Calculated properties

| Crystal | System | Method | Remark | Log10 of the net rate per site in s⁻¹, ignoring competing reactions (150 °C) | Log10 of the net rate per site in s⁻¹, ignoring competing reactions (250 °C) | Log10 of the net rate per site in s⁻¹, ignoring competing reactions (350 °C) |
|---|---|---|---|---|---|---|
| clean C54-TiSi<sub>2</sub>(001) | reaction Hf(NMe2)4 → C8H23HfN4* + H* (by C-H scission; Hf(NMe2)4 = tetrakis(dimethylamido)hafnium) at a full inhibitor layer of aniline (bound by aniline → C6H6N* + H*; 4.5 per nm²), less one molecule per cell,, lateral cell area 1.57 nm², under 10 Pa of gas | transition-state theory on rev-vdW-DF2//r2SCAN+rVV10 | not checked against measurements; assumes that the H is carried off; other bonds change too; the inhibitors move aside, over an unknown barrier; the slab has a lower form; with estimated vibrations | -20.9 | -18.3 | -16.5 |